| Compound | Space group | System | Method | Remark | Result | experiment |
|---|---|---|---|---|---|---|
| HfPdNiAl | P-6m2 | (11-20) surface, 4.1 Å film | r²SCAN | - | average distance from each atom to its closest neighbor 2.492 Å; slab thickness d between the centres of the outermost atoms 2.392 Å; shortest interatomic contact 2.414 Å | - |
| In3AlPSb3 | #160 | bismuth on the antimony site (Bi(Sb)) (next to 1 Al and 3 In), 8.33% Bi | PBEsol | - | density of states within about 0.4 eV of the Fermi energy 0.070 states/eV per atom | - |
| PtPdAg14 | #38 | neutral antisite platinum on the silver sublattice (Pt(Ag)) (site 5 of 7), 32-atom cell | PBEsol | - | density of states within about 0.4 eV of the Fermi energy 0.351 states/eV per atom | - |
| Ti6Al2P | #189 | neutral antisite aluminum on the titanium sublattice (Al(Ti)) (14-fold site), 54-atom cell, from the pure elements | r²SCAN | - | defect formation energy 0.31 eV | - |
| (001) Pt3Sn4 surface | #12 | 5.4 Å film | r2SCAN+SOC | - | workfunction 4.56 eV | - |
| ilmenite CdSnO3 | - | chromium on the tin site (Cr(Sn)), 1 in 8 | DD-r2SCANH | doubtful | calculated maximum bandgap in the neighbourhood of the Fermi energy 2.606 eV | undoped CdSnO3 (ilmenite, R-3): band gap 3.07 eV |
| (100) Cu2GeSe3 surface | #36 | 17.5 Å film | HSE06 | - | ionization energy 5.34 eV | - |
| CoFe | - | (110) thin film, about 8 Å thick, with Pt for the outermost Fe | PBEsol | - | density of states within about 0.2 eV of the Fermi energy 1.112 states/eV per atom; spin polarization near the Fermi level -67.85 %; largest on-site spin moment 2.716 μ_B | - |
| (11-20) HfMoN2 surface | #187 | 4.4 Å film | PBEsol | - | surface energy per unit area 2.58 J/m2 | - |
| La3Ir8In | R3m | Ga substituting for In, 1 in 4 | HSE06 | - | density of states within about 0.4 eV of the Fermi energy 0.644 states/eV per atom | - |
| Ta4WC2N3 | #156 | - | rMGGAC | - | density of states within about 0.4 eV of the Fermi energy 0.269 states/eV per atom | - |
| CuAlSnSe4 | #82 | - | DD-r2SCANH | - | calculated maximum bandgap in the neighbourhood of the Fermi energy 1.892 eV; calculated E_LUMO − E_HOMO 1.892 eV | CuAlSnSe4 (tetragonal): band gap 1.9 eV |